Simulation summary

Crystal & Space group & Case & Method & Result \\
\hline
Au5Sn & R32 & -4.5% uniaxial strain along [1-100], other dimensions held & SCAN & density of electronic states g(E) within roughly 0.2 eV on either side of the Fermi level 0.248 states/eV per atom \\
GaSe & - & free-standing 2D crystal, -3% uniaxial strain in its plane, at right angles to a shortest lattice vector & PBE & mean NN distance 2.467 Å; thickness t measured between outermost atomic centres 4.847 Å; minimum first-shell coordination distance d_min of Se 2.468 Å; longest Se bond length in the first coordination shell 2.490 Å; resulting in-plane strain in the transverse direction 0.794 % \\